Simulation summary

* the aqueous reaction H2O + GeH2F(GeH3) → H2 + GeHF(OH)(GeH3), undissociated molecules at 1 mol/L in pure water, no explicit solvent: PBE0-D3(BJ)/SMD//B3LYP-D4 (remark: checked against only a few measurements) Gibbs free energy of reaction at 25 °C -12.8 kJ mol⁻¹
* transformation of HF plus SiH3(OH) into SiH3F plus H2O under aqueous conditions, 1 mol dm⁻³ in pure water, undissociated forms, no explicit solvent: LC-ωPBE-D3(BJ)/SMD//B3LYP-D4 (remark: checked against only a few measurements; the continuum hydrates HF too weakly) Gibbs free energy of reaction at 25 °C -31.3 kJ mol⁻¹
* aqueous reaction C6H18O3Si3 (SMILES C[Si]1(C)O[Si](C)(C)O[Si](C)(C)O1) + H2O → Si(OH)(CH3)2(OSi(CH3)2(OSi(OH)(CH3)2)), 1 mol dm⁻³ in pure water, undissociated forms, no explicit solvent: ωB97M-V/SMD//B3LYP-D4 (remark: checked against only a few measurements) Gibbs free energy of reaction at 25 °C 18.1 kJ mol⁻¹, change in electronic energy on reaction -13.9 kJ mol⁻¹
* conversion of Al(OH)2(OAlF(OH)(H2O))(H2O) into AlF(OH)(OOH)(H2O) and Al(OH)3(H2O) by reaction with H2O2 in water, 1 mol dm⁻³ in pure water, undissociated forms, no explicit solvent: DLPNO-CCSD(T)/CBS//B3LYP-D4 plus ωB97M-V/SMD solvation (remark: checked against only a few measurements) Gibbs free energy of reaction at 25 °C 50.4 kJ mol⁻¹
* reaction in water with HF and Si(OH)3(OHf(OH)3) as reactants and Si(OH)4 and HfF(OH)3 as products, 1 mol dm⁻³ in pure water, undissociated forms, no explicit solvent: ωB97M-V/SMD//B3LYP-D4 (remark: checked against only a few measurements; the continuum hydrates HF too weakly) Gibbs free energy of reaction at 25 °C -39.2 kJ mol⁻¹, change in electronic energy on reaction -32.7 kJ mol⁻¹
* transformation of HF plus Si(OH)2(NHSiH3)2 into SiH3(NH2) plus SiF(OH)2(NHSiH3) under aqueous conditions, 1 mol dm⁻³ in pure water, undissociated forms, no explicit solvent: LC-ωPBE-D3(BJ)/SMD//B3LYP-D4 (remark: checked against only a few measurements; the continuum hydrates HF too weakly) Gibbs free energy of reaction at 25 °C -65.3 kJ mol⁻¹
* aqueous reaction HF + H9N3O2Si3 (SMILES O[Si]1(O)N[SiH2]N[SiH2]N1) → SiF(OH)2(NHSiH2NHSiH2NH2), 1 mol dm⁻³ in pure water, undissociated forms, no explicit solvent: ωB97M-V/SMD//B3LYP-D4 (remark: checked against only a few measurements; the continuum hydrates HF too weakly) Gibbs free energy of reaction at 25 °C -70.0 kJ mol⁻¹, change in electronic energy on reaction -112.8 kJ mol⁻¹
* transformation of HF plus SiF(OH)(SiH3)2 into SiF2(OH)(SiH3) plus SiH4 under aqueous conditions, 1 mol dm⁻³ in pure water, undissociated forms, no explicit solvent: ωB97M-V/SMD//B3LYP-D4 (remark: checked against only a few measurements; the continuum hydrates HF too weakly) Gibbs free energy of reaction at 25 °C -162.2 kJ mol⁻¹, change in electronic energy on reaction -154.2 kJ mol⁻¹